{"formula": "baddeleyite-type hafnium dioxide", "case": "vanadium atom occupying a Hf lattice site, net spin 1 μB at charge 0 and 2 μB at charge -1", "xc": "r2SCAN meta-GGA", "remark": "such values missed their lab check", "emission width at 0 K (electron capture at charge 0) [eV]": 0.57}
{"formula": "4H-silicon carbide", "case": "complex of a P atom occupying a Si lattice site and H at an interstitial site, on the hexagonal site of Si, net spin 1 μB at charge +1 and 0 μB at charge 0, in a metastable form at charge 0", "xc": "r2SCAN meta-GGA", "remark": "one charge is never the lowest (negative U); such values missed their lab check", "emission width at 0 K (electron capture at charge +1) [eV]": 0.39}
{"formula": "β-Si3N4", "sg": "P63/m", "case": "Ge on N's site, on the N site with 3 Si neighbours at a mean 1.73 Å, net spin 1 μB at charge 0 and 0 μB at charge -1, in a metastable form at charge -1", "xc": "DD-r²SCAN", "remark": "one charge is never the lowest (negative U); such values missed their lab check", "emission width at 0 K (electron capture at charge 0) [eV]": 0.60, "emission width at 0 K (hole capture at charge -1) [eV]": 0.60}
{"formula": "diamond cubic silicon", "sg": "Fd-3m", "case": "Sc on a lattice site, net spin 0 μB at charge +1 and 1 μB at charge 0, in a metastable form at charge 0", "xc": "DD-r²SCAN", "remark": "it has rearranged away from the named sites; such values missed their lab check", "emission width at 0 K (electron capture at charge +1) [eV]": 0.09, "emission width at 0 K (hole capture at charge 0) [eV]": 0.11}